Crystal & Symmetry & System & Theory & Remark & Result \\
\hline
SnHgSeTe & R3m & - & rVV10 & - & lowest q = 0 optical phonon frequency ν_opt (minus sign if imaginary) 57.49 cm-1 \\
C10H16O5 & P1 & at 0.5 GPa & r²SCAN+D3(BJ) & - & lowest q = 0 optical phonon frequency ν_opt (minus sign if imaginary) 63.85 cm-1 \\
CdNa2Br4 & Cmmm & - & LDA & - & lowest q = 0 optical phonon frequency ν_opt (minus sign if imaginary) 48.76 cm-1 \\
InMo3C2 & P63/mmc & - & PET-OMat-S (machine-learned potential) & - & lowest q = 0 optical phonon frequency ν_opt (minus sign if imaginary) 43.26 cm-1 \\
ordered AlP0.2As0.6Sb0.2 & Imm2 & - & PBEsol & - & lowest q = 0 optical phonon frequency ν_opt (minus sign if imaginary) 57.95 cm-1 \\
FeV2Ti & Immm & - & PBEsol & - & lowest q = 0 optical phonon frequency ν_opt (minus sign if imaginary) 187.5 cm-1 \\
Co3VSe6 & R-3 & - & SevenNet-0 (machine-learned potential) & - & lowest q = 0 optical phonon frequency ν_opt (minus sign if imaginary) 81.81 cm-1 \\
Au5NiP & P4/mmm & - & PET-OMat-S (machine-learned potential) & - & lowest q = 0 optical phonon frequency ν_opt (minus sign if imaginary) 44.26 cm-1 \\
CoRu3W4 & I4/mmm & - & SevenNet-0 (machine-learned potential) & - & lowest q = 0 optical phonon frequency ν_opt (minus sign if imaginary) 32.69 cm-1 \\
CaNaP & F-43m & - & PET-MAD-S 1.6 (machine-learned potential) & - & lowest q = 0 optical phonon frequency ν_opt (minus sign if imaginary) 205.9 cm-1 \\
GaSiO3 & P-31m & - & PBEsol & - & lowest q = 0 optical phonon frequency ν_opt (minus sign if imaginary) 183.5 cm-1; average high-frequency dielectric constant 3.520; n_avg (long-wavelength limit, mean over directions) 1.876; birefringence Δn (ne − no) 0.075 \\
C20H10N2 & P-1 & - & PET-OMAD-S+D3(BJ) (machine-learned potential) & - & lowest q = 0 optical phonon frequency ν_opt (minus sign if imaginary) 36.46 cm-1 \\
Ga2Ca3O6 & I4/mmm & - & PBEsol & - & lowest q = 0 optical phonon frequency ν_opt (minus sign if imaginary) 64.71 cm-1; average high-frequency dielectric constant 4.085; n_avg (long-wavelength limit, mean over directions) 2.021; birefringence Δn (ne − no) -0.059 \\
Li2CdSiSe3Te & Cm & - & MACE-MPA-0 (machine-learned potential) & - & lowest q = 0 optical phonon frequency ν_opt (minus sign if imaginary) 45.37 cm-1 \\
LuLa5Sb6 & C2/m & - & PET-MAD-S 1.6 (machine-learned potential) & - & lowest q = 0 optical phonon frequency ν_opt (minus sign if imaginary) 52.12 cm-1 \\
Sn4CuCo2Ni & C2/m & - & SevenNet-l3i5 (machine-learned potential) & - & lowest q = 0 optical phonon frequency ν_opt (minus sign if imaginary) 63.56 cm-1 \\
ordered HgGa0.5Al0.5Cl2 & Cm & - & PET-OMat-S (machine-learned potential) & - & lowest q = 0 optical phonon frequency ν_opt (minus sign if imaginary) 14.48 cm-1 \\
C18H8B2N4O4 & P-1 & at 2 GPa & r²SCAN+D3(BJ) & - & lowest q = 0 optical phonon frequency ν_opt (minus sign if imaginary) 38.42 cm-1 \\
PdMoTe4 & P21/c & - & SevenNet-0 (machine-learned potential) & - & lowest q = 0 optical phonon frequency ν_opt (minus sign if imaginary) 36.95 cm-1 \\
Al2SrS4 & I422 & - & vdW-DF2 & - & lowest q = 0 optical phonon frequency ν_opt (minus sign if imaginary) 59.18 cm-1 \\
Pt2TeSe6 & P-31m & - & optB88-vdW & doubtful: it relaxed to a cell whose proportions differ from the given one's by over 8% & lowest q = 0 optical phonon frequency ν_opt (minus sign if imaginary) 31.96 cm-1 \\
NiLi8 & I4/mmm & - & PET-OMat-S (machine-learned potential) & - & lowest q = 0 optical phonon frequency ν_opt (minus sign if imaginary) 111.4 cm-1 \\
ordered Hf0.5Zr0.5GeO4 & Cm & - & SevenNet-0 (machine-learned potential) & - & lowest q = 0 optical phonon frequency ν_opt (minus sign if imaginary) 79.48 cm-1 \\
Mo3NbZr2 & R-3m & - & PBEsol & - & lowest q = 0 optical phonon frequency ν_opt (minus sign if imaginary) 158.0 cm-1 \\